Simulation summary

compound & symmetry & system & method & remark & result \\
\hline
ordered Al$_{0.75}$Ga$_{0.25}$N & - & two-dimensional crystal & GGA-PBE & - & highest phonon frequency at q = 0 for the cell used in the calculation 868.3 cm^-1 \\
tetragonal BaSrHfSnO$_6$ & I$\bar{4}$, #82 & - & MACE-MPA-0 (machine-learned potential) & - & highest phonon frequency at q = 0 for the cell used in the calculation 730.3 cm^-1 \\
MgCdSe2 & Cm & - & GGA-PBEsol & - & highest phonon frequency at q = 0 for the cell used in the calculation 295.6 cm^-1 \\
cubic BaPbTiSnO$_6$ & F$\bar{4}$3m, #216 & - & PBE+U & - & highest phonon frequency at q = 0 for the cell used in the calculation 743.1 cm^-1 \\
tetragonal ordered Sn$_{0.75}$Si$_{0.25}$ & P$\bar{4}$m2, #115 & - & GGA-PBE & - & highest phonon frequency at q = 0 for the cell used in the calculation 301.7 cm^-1; ΔE$_{mix}$ vs. Fd$\bar{3}$m Si and Fd$\bar{3}$m Sn 111.4 meV/atom \\
zinc-blende gallium antimonide & F$\bar{4}$3m, #216 & - & GGA-PBEsol & - & highest phonon frequency at q = 0 for the cell used in the calculation 219.6 cm^-1 \\
cubic ordered Cd$_{0.25}$Hg$_{0.75}$Te & P$\bar{4}$3m, #215 & - & GGA-PBEsol & - & highest phonon frequency at q = 0 for the cell used in the calculation 144.0 cm^-1; E$_{mix}$ (ref. HgTe and CdTe, both F$\bar{4}$3m) 3.265 meV/atom \\
tetragonal GeScBiTe$_4$ & I$\bar{4}$m2, #119 & - & r²SCAN & - & highest phonon frequency at q = 0 for the cell used in the calculation 223.4 cm^-1 \\
Pt4Si3Ge & Pm & - & PET-OMat-S (machine-learned potential) & - & highest phonon frequency at q = 0 for the cell used in the calculation 392.5 cm^-1; E$_{mix}$ (ref. PtSi and PtGe, both Pnma) 5.383 meV/atom \\
rhombohedral BST50 (BaSrTi$_2$O$_6$) & R3m, #160 & - & GGA-PBE & - & highest phonon frequency at q = 0 for the cell used in the calculation 770.1 cm^-1 \\
tetragonal ZrSi$_2$N$_4$ & I$\bar{4}$2d, #122 & - & GGA-PBE & - & highest phonon frequency at q = 0 for the cell used in the calculation 881.5 cm^-1 \\
zircon-type scandium arsenate & - & - & GGA-PBE & - & highest phonon frequency at q = 0 for the cell used in the calculation 853.3 cm^-1 \\
monoclinic HfZrP$_2$I$_2$ & Pm, #6 & - & r2SCAN+D3(BJ)-ATM & - & highest phonon frequency at q = 0 for the cell used in the calculation 335.4 cm^-1 \\
tetragonal ordered Mg$_{0.5}$Cd$_{0.5}$F$_2$ & P4/mmm, #123 & - & GGA-PBEsol & - & highest phonon frequency at q = 0 for the cell used in the calculation 454.7 cm^-1 \\
Mg4Se3S & Pm-3m & - & DFT-LDA & doubtful & highest phonon frequency at q = 0 for the cell used in the calculation 267.8 cm^-1 \\
Zr3S4Se2 & C2/m & - & PET-OMat-S+D3(BJ) (machine-learned potential) & - & highest phonon frequency at q = 0 for the cell used in the calculation 322.9 cm^-1 \\
NaLiBa5CaN2 & Amm2 & - & PET-OMAD-S (machine-learned potential) & - & highest phonon frequency at q = 0 for the cell used in the calculation 421.7 cm^-1; E$_{mix}$ (ref. NaLiBa$_6$N$_2$ and NaLiCa$_6$N$_2$, both P$\bar{6}$m2) 8.465 meV/atom \\
NaLi7O4 & P-43m & - & GGA-PBEsol & - & highest phonon frequency at q = 0 for the cell used in the calculation 664.5 cm^-1; E$_{mix}$ (ref. Na$_2$O and Li$_2$O, both Fm$\bar{3}$m) 63.51 meV/atom \\
monoclinic KLiIBr & Cm, #8 & - & GGA-PBEsol & - & highest phonon frequency at q = 0 for the cell used in the calculation 246.4 cm^-1 \\
orthorhombic YAg$_2$Au$_2$In & Imm2, #44 & - & PET-OMat-S (machine-learned potential) & - & highest phonon frequency at q = 0 for the cell used in the calculation 223.7 cm^-1 \\
cubic NbV$_3$ & Fm$\bar{3}$m, #225 & - & PET-OMAD-S (machine-learned potential) & - & highest phonon frequency at q = 0 for the cell used in the calculation 262.9 cm^-1; ΔE$_{mix}$ vs. Im$\bar{3}$m V and Im$\bar{3}$m Nb 46.51 meV/atom \\
cubic ordered Na$_{0.75}$Li$_{0.25}$I & Pm$\bar{3}$m, #221 & - & GGA-PBEsol & - & highest phonon frequency at q = 0 for the cell used in the calculation 143.4 cm^-1 \\
AlGa3P4 & P-43m & - & PET-OMat-S (machine-learned potential) & - & highest phonon frequency at q = 0 for the cell used in the calculation 417.9 cm^-1; E$_{mix}$ (ref. AlP and GaP, both F$\bar{4}$3m) 0.785 meV/atom \\
triclinic germanium dioxide (GeO$_2$) & P1, #1 & - & GGA-PBEsol & - & highest phonon frequency at q = 0 for the cell used in the calculation 960.0 cm^-1 \\